Simulation summary

Calculations on an O atom (bonded to 2 In and 1 Zn at 1.90 to 2.07 Å) in amorphous InGaZnO4 with a low mass density of 5.53 g cm⁻³ (sample 8, generated by quenching, no defect introduced) with r2SCAN (remark: such values missed their lab check; a learned potential made the glass) yield a quadrupole coupling C_Q of ¹⁷O of 5.22 MHz and a field-gradient asymmetry η of 0.49.